Calculated properties

Y₂ScAg₃ in P4/mmm, No. 123 by HSE06 → density of states within about 0.2 eV of the Fermi level 0.544 states/eV per atom
Cu₃AgIn₂ in P1, No. 1 by PET-OMat-S (machine-learned potential) (remark: doubtful) → elastic Debye temperature 261.4 K
Ba₂LaTaO₆ in R3̄, No. 148, +2.4% uniaxial deformation along [11̄00] by HSE06 → volume 16 Å³/atom
LaFeIrSi₂ in I4̄m2, No. 119 by PBEsol → elastic constant C33 194.8 GPa, elastic constant C44 101.1 GPa, Poisson's ratio (Hill average) 0.243, longitudinal speed of sound in a polycrystal 5.468 km/s, transverse speed of sound in a polycrystal 3.185 km/s, elastic Debye temperature 412.6 K
tungsten digermanide in I4/mmm, No. 139 by PET-OMAD-S (machine-learned potential) → volume 15 Å³/atom
ScHfSnN in P6̄m2, No. 187 by SevenNet-0 (machine-learned potential) → lowest optical phonon at the zone centre (negative if imaginary) 41.97 cm⁻¹
ordered CsLiTe₀.₇₅S₀.₂₅ in I4mm, No. 107 by r2SCAN → lowest optical phonon at the zone centre (negative if imaginary) 35.43 cm⁻¹, mean electronic relative permittivity 4.168, long-wavelength refractive index (mean over directions) 2.042, birefringence (extraordinary less ordinary index) -0.079
ordered HfAuIn₀.₇₅Ga₀.₂₅ in P4̄3m, No. 215 by HSE12 → electron effective mass 0.31 m_e